DFT results

Compound & Space group & System & Functional & Remark & Solution enthalpy referenced to the pure solute element [eV] \\
\hline
Ti$_{7}$NbN$_{8}$ & Fm$\bar{3}$m, #225 & dilute limit of Rh doping & r2SCAN & it replaces Nb; with a chemical potential of -1.65 eV for the replaced atom & 2.45 \\
inverse Heusler Fe$_{2}$CoGe & - & dilute limit of As doping & r2SCAN & it replaces Ge; with a chemical potential of -0.03 eV for the replaced atom & 0.20 \\